Relaxed structures from a DFT study of interstitial O at the C core of the 90° Shockley partial in SiC (F-43m)

They can include metastable forms and reference structures, such as a clean host or a free molecule. Learned potentials proposed many of the starting structures, and made any amorphous part.

The defect in the dipole's cell (C288OSi288, charge -2), relaxed in r2SCAN:
577
Lattice="15.0888 -15.1411 0.0158 16.9147 15.1411 -0.0209 0 0 12.3218" pbc="T T T"
C 15.722 -12.927 0.028
Si 17.465 -12.285 0.022
C 12.06 -10.414 0.021
C 17.399 -10.398 0.013
Si 13.838 -9.78 0.017
C 8.443 -7.887 0.019
C 13.822 -7.884 0.01
Si 15.605 -7.256 0.007
Si 10.239 -7.246 0.007
C 15.635 -5.367 0.005
Si 22.696 -4.776 0.013
Si 6.602 -4.7 0.013
C 22.731 -2.921 0.018
C 27.86 -2.914 0.021
C 6.528 -2.807 0.01
Si 2.882 -2.198 0.022
Si 14.023 -2.198 -0.001
Si 24.475 -2.192 0.028
C 14.278 -0.314 0
C 29.415 -0.337 0.018
Si 0.836 0.32 0.033
Si 27.613 0.259 -0.003
Si 6.057 0.361 0.022
C 27.282 2.159 0.032
Si 23.541 2.727 0.029
Si 29.051 2.826 0.014
Si 12.823 2.905 -0.006
C 18.153 4.734 -0.005
C 23.55 4.669 0.013
C 12.865 4.772 -0.004
Si 19.952 5.35 -0.004
Si 25.353 5.319 0.003
Si 14.629 5.384 -0.004
C 14.635 7.26 -0.001
C 19.968 7.25 -0.002
Si 11.103 7.867 0.005
Si 16.401 7.89 -0.003
Si 21.76 7.877 0.001
C 11.083 9.722 0.024
C 16.366 9.775 -0.001
C 21.735 9.783 -0.003
Si 12.828 10.367 0.001
Si 18.13 10.408 -0.002
C 18.041 12.296 0
Si 14.481 12.912 0.003
C 2.638 -0.31 0.051
Si 10.91 0.504 0.137
C 25.186 -0.451 0.67
Si 8.814 0.508 1.167
C 26.642 -0.483 1.414
C 20.035 -10.367 1.532
C 16.489 -7.886 1.547
C 21.776 -7.882 1.532
Si 23.548 -7.286 1.539
Si 18.259 -7.25 1.541
C 12.959 -5.355 1.549
C 18.283 -5.371 1.539
C 23.539 -5.447 1.543
Si 20.06 -4.752 1.532
Si 9.365 -4.665 1.511
Si 14.763 -4.732 1.545
C 20.126 -2.872 1.529
C 14.862 -2.839 1.547
C 9.407 -2.734 1.451
Si 21.904 -2.28 1.522
Si 11.333 -2.152 1.527
Si 16.677 -2.205 1.536
C 22.131 -0.383 1.457
C 16.889 -0.318 1.537
Si 18.698 0.31 1.515
C 3.27 2.228 1.543
C 13.643 2.222 1.536
C 18.943 2.202 1.529
C 8.45 2.322 1.466
Si 20.786 2.811 1.527
Si 4.988 2.906 1.521
Si 15.422 2.851 1.536
Si 10.201 2.952 1.522
C 15.494 4.739 1.536
C 20.841 4.714 1.539
C 26.244 4.662 1.545
C 10.22 4.8 1.532
Si 6.699 5.406 1.505
Si 11.989 5.39 1.536
Si 17.276 5.369 1.535
C 22.668 7.245 1.546
C 11.988 7.25 1.543
C 17.292 7.259 1.538
Si 13.748 7.881 1.541
Si 19.073 7.888 1.538
C 13.715 9.753 1.547
C 19.045 9.784 1.539
Si 15.464 10.398 1.542
Si 20.825 10.425 1.538
C 15.38 12.28 1.543
Si 17.117 12.929 1.541
C 16.912 14.821 1.548
C 13.064 -12.935 1.571
Si 14.821 -12.297 1.566
C 14.743 -10.406 1.557
Si 11.13 -9.81 1.559
Si 16.508 -9.772 1.552
C 11.128 -7.889 1.552
Si 12.926 -7.257 1.551
Si 7.545 -7.239 1.56
C 7.55 -5.302 1.55
Si 25.281 -4.805 1.584
C 25.237 -2.969 1.629
C 3.833 -2.817 1.563
Si 26.953 -2.327 1.557
Si 5.616 -2.147 1.574
C 5.351 -0.258 1.621
C 11.749 -0.299 1.588
Si 3.496 0.343 1.578
Si 13.492 0.33 1.556
Si 30.195 0.309 1.555
C 24.37 2.115 1.631
Si 26.27 2.715 1.557
Si 22.655 5.316 1.554
Si 23.905 0.234 1.788
C 9.089 -0.277 2.893
Si 8.599 -2.105 3.024
Si 21.327 0.262 2.999
Si 27.42 0.256 3.025
Si 7.581 2.951 3.016
C 7.582 4.803 3.04
C 15.727 -12.926 3.104
Si 17.471 -12.286 3.102
C 12.053 -10.424 3.098
C 17.399 -10.402 3.091
Si 13.835 -9.785 3.095
Si 19.152 -9.759 3.082
C 8.441 -7.89 3.099
C 13.821 -7.889 3.09
C 19.13 -7.889 3.081
Si 15.605 -7.257 3.086
Si 20.893 -7.272 3.073
Si 10.234 -7.237 3.088
C 15.638 -5.368 3.083
C 20.894 -5.418 3.075
C 10.254 -5.306 3.074
Si 22.662 -4.846 3.069
Si 12.076 -4.706 3.089
Si 17.424 -4.735 3.078
Si 6.654 -4.643 3.097
C 22.657 -3.026 3.061
C 27.841 -2.9 3.11
C 12.156 -2.806 3.097
C 17.518 -2.849 3.075
C 6.649 -2.673 3.097
Si 2.874 -2.2 3.098
Si 14.013 -2.191 3.091
Si 19.308 -2.222 3.063
C 2.641 -0.308 3.1
C 14.276 -0.307 3.115
C 19.523 -0.334 3.052
C 29.294 -0.335 3.059
Si 0.84 0.322 3.093
Si 10.86 0.349 3.09
Si 16.08 0.325 3.091
C 11.014 2.24 3.057
C 16.275 2.214 3.077
C 21.645 2.154 3.085
C 27.249 2.16 3.084
C 5.827 2.352 3.073
Si 18.079 2.843 3.072
Si 29.038 2.815 3.079
Si 12.789 2.859 3.072
C 12.846 4.738 3.075
C 18.155 4.738 3.076
C 23.544 4.676 3.121
Si 25.352 5.317 3.089
Si 9.344 5.406 3.068
Si 14.619 5.368 3.076
Si 19.955 5.358 3.078
C 14.63 7.248 3.08
C 9.338 7.255 3.072
C 19.977 7.264 3.079
Si 11.104 7.862 3.084
Si 16.397 7.885 3.079
Si 21.773 7.899 3.082
C 11.083 9.714 3.099
C 16.364 9.77 3.08
C 21.765 9.825 3.077
Si 12.822 10.368 3.091
Si 18.127 10.405 3.078
C 18.036 12.293 3.077
Si 14.462 12.917 3.074
Si 24.342 -2.35 3.167
Si 6.021 0.502 3.223
Si 23.518 2.749 3.154
C 23.813 -0.522 3.591
Si 8.11 0.513 4.254
C 22.289 -0.509 4.371
C 13.051 -12.936 4.638
Si 14.815 -12.302 4.641
C 14.739 -10.409 4.636
C 20.032 -10.363 4.631
Si 11.15 -9.79 4.638
Si 16.505 -9.774 4.631
C 11.138 -7.878 4.628
C 16.487 -7.888 4.627
C 21.776 -7.879 4.615
Si 12.933 -7.252 4.629
Si 18.257 -7.254 4.621
Si 23.545 -7.279 4.626
Si 7.544 -7.24 4.64
C 12.967 -5.354 4.624
C 18.278 -5.376 4.619
C 23.535 -5.428 4.627
C 7.549 -5.306 4.636
Si 20.051 -4.766 4.612
Si 25.293 -4.819 4.649
Si 9.363 -4.667 4.626
Si 14.771 -4.73 4.624
C 20.117 -2.892 4.606
C 3.815 -2.835 4.631
C 14.876 -2.841 4.623
C 9.4 -2.737 4.622
Si 21.889 -2.335 4.577
Si 26.95 -2.263 4.642
Si 16.69 -2.205 4.619
Si 5.58 -2.148 4.634
C 26.701 -0.37 4.627
C 16.925 -0.318 4.62
Si 13.424 0.343 4.649
Si 18.734 0.314 4.601
Si 30.167 0.309 4.606
C 3.262 2.228 4.631
C 13.631 2.225 4.618
C 18.94 2.206 4.613
C 8.441 2.323 4.551
Si 20.77 2.813 4.612
Si 4.983 2.911 4.625
Si 10.196 2.907 4.596
Si 15.419 2.851 4.615
C 15.491 4.739 4.617
C 20.837 4.718 4.621
C 26.277 4.7 4.627
C 10.216 4.772 4.604
Si 22.647 5.336 4.639
Si 6.7 5.404 4.591
Si 11.985 5.378 4.616
Si 17.274 5.367 4.617
C 11.987 7.241 4.62
C 17.29 7.257 4.619
C 22.664 7.255 4.628
Si 13.747 7.877 4.621
Si 19.071 7.885 4.62
C 13.716 9.749 4.624
C 19.041 9.779 4.617
Si 15.463 10.402 4.618
Si 20.818 10.417 4.617
C 15.377 12.287 4.614
Si 17.115 12.932 4.614
C 16.91 14.825 4.603
C 25.252 -2.954 4.675
Si 11.289 -2.154 4.652
C 5.173 -0.284 4.689
C 11.564 -0.267 4.696
Si 3.43 0.334 4.657
C 24.551 2.11 4.712
Si 26.351 2.791 4.65
Si 24.927 0.232 4.774
C 7.83 -0.284 5.963
Si 21.51 0.252 6.048
Si 19.334 -2.219 6.15
Si 8.32 -2.139 6.097
C 19.623 -0.338 6.099
C 29.376 -0.329 6.145
C 21.687 2.154 6.122
C 5.879 2.258 6.149
Si 7.591 2.939 6.103
C 7.581 4.794 6.126
Si 9.345 5.397 6.143
C 9.34 7.251 6.149
C 15.718 -12.927 6.183
Si 17.463 -12.285 6.181
C 12.061 -10.416 6.18
C 17.398 -10.398 6.172
Si 13.839 -9.78 6.178
Si 19.149 -9.741 6.164
C 8.444 -7.889 6.181
C 13.823 -7.883 6.171
C 19.133 -7.871 6.162
Si 15.607 -7.254 6.169
Si 20.901 -7.255 6.156
Si 10.24 -7.247 6.17
C 15.64 -5.363 6.166
C 20.91 -5.389 6.157
C 10.269 -5.331 6.154
Si 22.677 -4.8 6.168
Si 6.602 -4.7 6.176
Si 12.086 -4.717 6.164
Si 17.429 -4.732 6.162
C 22.7 -2.932 6.153
C 27.841 -2.89 6.171
C 6.528 -2.806 6.172
C 12.188 -2.824 6.161
C 17.531 -2.845 6.158
Si 24.434 -2.385 6.217
Si 2.88 -2.197 6.18
Si 14.027 -2.197 6.162
C 2.631 -0.309 6.204
C 14.283 -0.312 6.162
Si 0.824 0.32 6.181
Si 16.084 0.324 6.151
Si 27.539 0.259 6.209
Si 6.057 0.362 6.183
C 16.273 2.213 6.156
C 27.284 2.166 6.176
C 11.07 2.35 6.152
Si 23.542 2.749 6.192
Si 18.079 2.842 6.153
Si 29.052 2.822 6.17
Si 12.822 2.905 6.157
C 18.152 4.734 6.158
C 23.553 4.674 6.172
C 12.866 4.771 6.159
Si 25.357 5.317 6.171
Si 14.629 5.385 6.159
Si 19.951 5.35 6.162
C 14.636 7.26 6.161
C 19.968 7.251 6.161
Si 11.106 7.862 6.16
Si 16.4 7.892 6.159
Si 21.758 7.881 6.167
C 11.084 9.718 6.168
C 16.366 9.777 6.159
C 21.734 9.785 6.16
Si 12.823 10.382 6.16
Si 18.129 10.41 6.157
C 18.039 12.298 6.155
Si 14.469 12.924 6.153
O 24.461 -0.603 6.256
Si 10.909 0.505 6.299
Si 8.814 0.509 7.329
C 9.407 -2.734 7.612
C 22.2 -0.375 7.648
C 8.45 2.323 7.628
C 13.063 -12.935 7.726
Si 14.819 -12.299 7.725
C 14.744 -10.406 7.717
C 20.035 -10.364 7.692
Si 11.135 -9.813 7.722
Si 16.509 -9.771 7.713
C 11.131 -7.89 7.712
C 16.492 -7.884 7.708
C 21.778 -7.874 7.693
Si 12.929 -7.256 7.713
Si 23.549 -7.274 7.704
Si 7.547 -7.241 7.723
Si 18.262 -7.247 7.705
C 12.962 -5.354 7.71
C 18.289 -5.367 7.702
C 23.542 -5.424 7.705
C 7.55 -5.303 7.711
Si 25.298 -4.806 7.726
Si 9.366 -4.666 7.672
Si 14.767 -4.73 7.707
Si 20.067 -4.745 7.703
C 25.271 -2.952 7.737
C 20.148 -2.864 7.695
C 3.831 -2.816 7.723
C 14.87 -2.837 7.706
Si 21.93 -2.259 7.713
Si 11.333 -2.152 7.688
Si 16.691 -2.204 7.698
Si 26.974 -2.219 7.726
Si 5.614 -2.146 7.734
C 26.821 -0.41 7.708
C 11.75 -0.299 7.748
C 16.922 -0.318 7.683
Si 3.49 0.343 7.734
Si 13.493 0.331 7.717
Si 18.751 0.306 7.659
Si 30.187 0.306 7.706
C 24.416 2.058 7.718
C 3.268 2.23 7.702
C 13.643 2.224 7.698
C 18.959 2.198 7.684
Si 26.301 2.692 7.721
Si 20.804 2.795 7.687
Si 4.987 2.907 7.682
Si 15.423 2.853 7.698
Si 10.2 2.954 7.684
C 15.494 4.74 7.698
C 20.848 4.704 7.696
C 26.252 4.652 7.707
C 10.22 4.802 7.694
Si 22.661 5.309 7.72
Si 6.7 5.411 7.667
Si 11.989 5.393 7.697
Si 17.276 5.37 7.698
C 22.67 7.241 7.707
C 11.988 7.254 7.702
C 17.291 7.261 7.699
Si 13.747 7.887 7.699
Si 19.072 7.889 7.7
C 13.713 9.761 7.701
C 19.044 9.786 7.7
Si 15.461 10.406 7.698
Si 20.823 10.427 7.699
C 15.377 12.287 7.693
Si 17.114 12.933 7.694
C 16.91 14.823 7.694
C 5.347 -0.257 7.78
Si 24.064 0.182 7.839
C 9.089 -0.276 9.054
Si 19.154 -9.755 9.243
C 19.136 -7.883 9.242
Si 15.607 -7.256 9.248
Si 20.901 -7.258 9.238
Si 10.236 -7.238 9.249
C 15.64 -5.367 9.244
C 20.91 -5.401 9.24
C 10.254 -5.306 9.234
Si 22.678 -4.801 9.246
Si 12.077 -4.706 9.249
Si 17.427 -4.734 9.244
C 22.708 -2.968 9.243
C 17.523 -2.849 9.237
Si 14.016 -2.191 9.249
Si 19.321 -2.225 9.236
Si 8.599 -2.105 9.184
C 19.529 -0.337 9.21
Si 16.092 0.323 9.241
Si 21.34 0.262 9.189
Si 27.527 0.257 9.22
C 21.672 2.149 9.243
C 11.014 2.241 9.218
C 16.28 2.213 9.234
C 5.827 2.354 9.233
Si 18.086 2.838 9.229
Si 29.046 2.818 9.245
Si 12.788 2.861 9.232
Si 7.581 2.954 9.177
C 12.845 4.742 9.236
C 18.159 4.735 9.234
C 7.583 4.807 9.201
Si 25.36 5.307 9.25
Si 9.344 5.413 9.229
Si 14.618 5.37 9.237
Si 19.96 5.352 9.237
C 9.339 7.264 9.233
C 14.628 7.251 9.238
C 19.978 7.261 9.238
Si 11.104 7.876 9.241
Si 16.396 7.888 9.238
Si 21.774 7.895 9.243
C 16.362 9.773 9.238
C 21.765 9.823 9.238
Si 12.826 10.386 9.245
Si 18.125 10.408 9.238
C 18.034 12.296 9.235
Si 14.477 12.931 9.237
C 15.724 -12.926 9.265
Si 17.47 -12.285 9.262
C 12.063 -10.418 9.261
C 17.401 -10.4 9.252
Si 13.839 -9.782 9.256
C 8.444 -7.894 9.259
C 13.825 -7.886 9.251
Si 6.653 -4.644 9.257
C 27.858 -2.893 9.26
C 12.157 -2.806 9.256
C 6.648 -2.673 9.257
Si 24.451 -2.332 9.326
Si 2.872 -2.199 9.258
C 2.639 -0.307 9.258
C 14.283 -0.307 9.269
C 29.393 -0.325 9.257
Si 0.836 0.321 9.25
Si 10.861 0.349 9.251
C 27.277 2.168 9.256
Si 23.564 2.691 9.305
C 23.561 4.644 9.265
C 11.084 9.731 9.252
C 24.381 -0.534 9.445
Si 6.019 0.503 9.382
Si 8.109 0.513 10.414
C 23.489 -0.625 10.697
C 22.026 -0.474 10.723
C 8.441 2.324 10.711
C 13.059 -12.935 10.813
Si 14.818 -12.3 10.807
C 14.742 -10.408 10.798
C 20.034 -10.361 10.793
Si 11.153 -9.787 10.799
Si 16.507 -9.774 10.793
C 11.141 -7.875 10.789
C 16.487 -7.89 10.789
C 21.78 -7.874 10.776
Si 12.934 -7.25 10.789
Si 18.257 -7.255 10.783
Si 23.549 -7.265 10.788
Si 7.545 -7.244 10.798
C 12.966 -5.354 10.784
C 18.276 -5.384 10.782
C 23.547 -5.415 10.793
C 7.549 -5.307 10.796
Si 20.049 -4.768 10.781
Si 25.305 -4.795 10.824
Si 9.362 -4.668 10.786
Si 14.769 -4.731 10.784
C 25.307 -2.965 10.846
C 20.111 -2.911 10.778
C 3.813 -2.835 10.791
C 14.872 -2.843 10.782
C 9.4 -2.737 10.782
Si 21.894 -2.319 10.784
Si 26.988 -2.255 10.802
Si 11.29 -2.154 10.812
Si 16.684 -2.207 10.777
Si 5.579 -2.148 10.794
C 26.854 -0.38 10.807
C 5.171 -0.284 10.849
C 16.914 -0.322 10.774
Si 3.427 0.334 10.819
Si 13.428 0.342 10.805
Si 18.718 0.312 10.758
Si 30.212 0.309 10.787
C 3.261 2.229 10.792
C 13.632 2.225 10.777
C 18.944 2.203 10.77
Si 15.422 2.849 10.772
Si 20.78 2.805 10.772
Si 26.353 2.791 10.802
Si 4.982 2.913 10.785
Si 10.195 2.909 10.756
C 15.491 4.738 10.776
C 20.841 4.713 10.778
C 26.289 4.707 10.791
C 10.216 4.774 10.763
Si 22.657 5.315 10.791
Si 6.702 5.409 10.752
Si 11.983 5.385 10.776
Si 17.275 5.365 10.775
C 22.668 7.244 10.783
C 11.984 7.251 10.781
C 17.29 7.256 10.777
Si 13.746 7.88 10.779
Si 19.071 7.884 10.778
C 13.717 9.749 10.781
C 19.04 9.778 10.777
Si 15.463 10.401 10.78
Si 20.817 10.417 10.777
C 15.383 12.285 10.78
Si 17.121 12.932 10.779
C 16.939 14.825 10.782
C 11.567 -0.268 10.854
C 24.576 2.124 10.864
Si 25.041 0.215 11.117
C 7.83 -0.284 12.123
Si 19.15 -9.741 12.326
C 19.135 -7.872 12.324
Si 20.905 -7.251 12.317
C 20.92 -5.388 12.319
C 10.268 -5.331 12.314
Si 12.085 -4.718 12.324
Si 17.422 -4.736 12.32
C 17.512 -2.851 12.319
C 12.186 -2.825 12.322
Si 19.307 -2.227 12.309
Si 8.32 -2.139 12.257
C 19.517 -0.338 12.3
Si 16.077 0.321 12.31
Si 21.335 0.266 12.261
C 16.272 2.211 12.314
C 21.664 2.159 12.303
C 5.879 2.257 12.309
C 11.07 2.35 12.311
Si 18.077 2.841 12.31
Si 7.59 2.939 12.263
C 7.581 4.793 12.286
Si 9.346 5.396 12.302
C 9.34 7.248 12.308
